DFT results

| Formula | Space group | System | Method | Result |
|---|---|---|---|---|
| RuNiCu8Al2 | P3m1 | neutral ruthenium-on-copper antisite (RuCu) (site 8 of 8), calculated in a cell of 36 atoms | r²SCAN+SOC | density of states within about 0.4 eV of the Fermi level 0.531 states/eV per atom |
| LiRuO3 | Pnma | (001) surface plane, film thickness 5.0 Å | PBEsol | work function 5.20 eV |